Calculated properties

* orthorhombic ZrSi2 (space group Cmcm, #63), bound S–vacancy pair, with the vacancy on the Si site,, energetically preferred site on the Si sublattice: PBEsol on rescaled r²SCAN geometries (remark: not checked against measurements; includes the vacancy's move to another kind of site) log10 of the vacancy concentration per host atom required to trap 50% of the S at 100 °C -52.2, log10 of the vacancy concentration per host atom required to trap 50% of the S at 400 °C -29.0, log10 of the vacancy concentration per host atom required to trap 50% of the S at 800 °C -18.2
* orthorhombic IrSi (space group Pnma, #62), bound S–vacancy pair, with the vacancy on the Ir site,: PBEsol on rescaled r²SCAN geometries (remark: not checked against measurements) log10 of the vacancy concentration per host atom required to trap 50% of the S at 100 °C -34.0, log10 of the vacancy concentration per host atom required to trap 50% of the S at 400 °C -19.2, log10 of the vacancy concentration per host atom required to trap 50% of the S at 800 °C -12.3